First-principles data

ωB97M-V//ωB97X-D3(BJ) predicts that the gas-phase dissociative ionization e⁻ + SiEt(NMe2) → SiEt + NMe2⁺ (rearranged) + 2 e⁻ (remark: not checked against measurements) has a thermochemical threshold energy at 0 K of 9.79 eV.
DFT (r2SCAN) predicts that a Ga atom (neighbours O at 1.86, 1.88, 1.91, 1.96 and 2.04 Å; nearest metal In at 2.99 Å; 1.99 Å from the defect) at an O vacancy (charge +2; the missing O was bonded to 2 In and 1 Ga; nearest metals Ga at 2.0 Å, In at 2.0 Å, In at 2.5 Å, In at 3.4 Å and In at 3.4 Å) in amorphous indium gallium oxide with an atomic In:Ga ratio of 2:1 (remark: not checked against measurements; a learned potential made the glass; without the cell's charged background, about 0.2 eV higher per unit of positive charge; with the core hole its sign may differ) has an initial-state Ga 1s binding-energy shift (relative to its element's mean in the defect-free film) of -0.02 eV and an initial-state Ga 1s binding-energy shift (relative to the same atom without the defect) of 0.69 eV.
DD-r²SCAN gives Ca substituting for Al adjacent to Ca substituting for Al in w-AlN (charge-state-specific ground-state geometry) (remark: the spin is unsure; not checked against measurements) a transition level above valence band (+1/0) of 1.15 eV, a pressure coefficient of the transition level's height above the valence band (+1/0) of -1 meV/GPa and a pressure coefficient of the transition level's depth below the conduction band (+1/0) of 45 meV/GPa.
HSE06-D3(BJ)//r²SCAN+rVV10 gives the etch step (*Ge)3GeI + I2(g) → (*Ge)2GeI2 + *GeI (I2 breaking the Ge-Ge back bond) on Ge(111) terminated with one H per outermost Ge atom (in-plane supercell area: 1.25 nm2) (remark: r2SCAN+rVV10 missed its lab check on barriers; a ligand bridges two atoms, which the equation doesn't show; a lower path may exist; other bonds change too) a reverse barrier of 0.12 eV.